We ran r2SCAN on B5Bi2As2Sb in R3m, rhombohedral (+2% biaxial strain in the (0001) plane) and found that its lattice constant a is 3.726 angstrom, its lattice parameter c is 44.65 angstrom, its mass density is 6.902 g/cm3, its mean nearest-neighbor separation is 2.186 angstrom, its shortest bond length from Sb to its first coordination sphere is 2.251 angstrom and its maximum distance from Sb to its first-shell neighbors is 2.281 angstrom.
When AuBC4N4 in P-43m is calculated with PET-OMAD-S (machine-learned potential), the mean atomic volume is 18.2 Å³ per atom.
When HfZr3Ir4As4 in P-43m, cubic is calculated with r2SCAN, the electron band mass is 0.08 mₑ.
We ran optB88-vdW on LaSbAs in P-6m2, hexagonal and found that its electronic density of states near the Fermi level (within about 0.2 eV) is 0.686 states/eV per atom.
When zinc blende BeSe is calculated with PBEsol, the ε(0) is 7.7.
We ran PBEsol on HSE06 bands + SOC on AlBP2 in P3m1, trigonal (+2% uniaxial strain along [11-20]) (remark: doubtful) and found that its average electron mobility perpendicular to the stress at room temperature is 704.9 cm² V⁻¹ s⁻¹.
We ran PET-MAD-S 1.6 (machine-learned potential) on YScNb2Ge2 in P4mm, tetragonal and found that its frequency of the lowest Γ-point optical mode (negative values denote imaginary frequencies) is 111.7 cm^-1.
We ran SevenNet-0 (machine-learned potential) on Ti2PdAl8 in P4/mmm and found that its mean atomic volume is 16.3 Å³ per atom.
When GaAlN2 in Cm, monoclinic (+1.5% uniaxial strain along [100]) is calculated with r2SCAN, the mean atomic volume is 11.0 Å³ per atom.
When MoGeSi in Cmmm, orthorhombic is calculated with HISS+SOC, the calculated band gap is 0.00 eV.
We ran TPSS on TaNb3Se2 in P4mm, tetragonal (+3% biaxial strain in the (001) plane, other dimensions held) and found that its electronic density of states near the Fermi level (within about 0.2 eV) is 0.582 states/eV per atom.
We ran HSE06 on PbAgO2 in P4/mmm, tetragonal and found that its mean atomic volume is 15.3 Å³ per atom.
We ran vdW-DF3-opt1 on SrMo2Si2C in P4/mmm, tetragonal (+3.6% shear strain between [100] and [001]) and found that its electronic density of states near the Fermi level (within about 0.2 eV) is 0.483 states/eV per atom.
When Cs3SO4F in P-43m, cubic is calculated with HSE06, the mean atomic volume is 23.7 Å³ per atom.
We ran LDA on Ti4Ni4In2BiSb in I-4, tetragonal and found that its mean atomic volume is 16.7 Å³ per atom.
We ran r2SCAN on YCrF6 in R-3, rhombohedral (-1.5% biaxial strain in the (0001) plane) and found that its largest atomic spin magnetic moment is 2.550 μ_B, its total energy per atom referenced to zero strain is -1.915 meV per atom and its average in-plane normal stress (+ tensile, − compressive) is 0.414 GPa.
We ran PBEsol on Co4P4SeS3 in R3 and found that its B_0 is 172 GPa.
We ran BEEF-vdW on La2TeS in P63/mmc, hexagonal and found that its mean atomic volume is 30.1 Å³ per atom.
We ran mBEEF on Cd2BeZnS3Se in Pm and found that its hole effective mass (harmonic mean over directions) is 0.474 mₑ and its mixing enthalpy with respect to Amm2 Cd2Zn2S3Se and Amm2 Cd2Be2S3Se is 13.55 meV per atom.
We ran r2SCAN on SrCa2O3 in P-3m1, trigonal (at 4 GPa) and found that its ΔV/V is -3.384 %.
We ran PET-MAD-S 1.6 (machine-learned potential) on Ag5Al in P4/mmm, tetragonal (at 1.5 GPa) and found that its mean atomic volume is 16.7 Å³ per atom.
When SnCl2 in C2/m is calculated with evGW@r2SCAN, the calculated band gap is 3.62 eV. In experiments on SnCl2 (Pnma), the band gap is 3.9 eV.
We ran MS1 on MgCuPd2 in P4/mmm, tetragonal and found that its ⟨v_F⟩ is 7.105 10⁵ m/s.
We ran r2SCAN on ZrTi5W2Zn4 in I4/mmm, tetragonal and found that its formation energy per atom is -0.19 eV atom⁻¹.
When InGaZnO4 in R3m (at 5 GPa) is calculated with r2SCAN, the mean atomic volume is 11.3 Å³ per atom.
We ran SevenNet-0 (machine-learned potential) on Ba3OSe2 in P-3m1, trigonal (remark: without LO-TO splitting) and found that its maximum zone-center phonon frequency (no LO-TO splitting) is 239 cm^-1.
When PbSi3 in Fmm2, orthorhombic is calculated with SCAN, the electronic density of states near the Fermi level (within about 0.2 eV) is 0.037 states/eV per atom.
We ran rVV10 on Zr2Ti2Se7S in Cm, monoclinic and found that its formation energy per atom is -1.23 eV atom⁻¹.
When Al8NP7 in P-4m2, tetragonal is calculated with GFN1-xTB (tight binding) (remark: without LO-TO splitting), the maximum zone-center phonon frequency (no LO-TO splitting) is 408 cm^-1.
We ran PBEsol on BaNi2Cd in R-3m, rhombohedral (on the lattice of BaRh2Cd) (remark: without LO-TO splitting) and found that its maximum zone-center phonon frequency (no LO-TO splitting) is 173 cm^-1.
When BaRhO6I in P312, trigonal (+6.75% shear strain between [11-20] and [0001]) is calculated with PBEsol (remark: without LO-TO splitting), the maximum zone-center phonon frequency (no LO-TO splitting) is 658 cm^-1.
When ScAu4Sn in F-43m is calculated with r2SCAN+SOC, the mean atomic volume is 19.7 Å³ per atom.